| Compound | Space group | Method | Remark | top zone-centre optical mode [1/cm] |
|---|---|---|---|---|
| HfWC | P3m1, no. 156 | r²SCAN | without LO-TO splitting | 645 |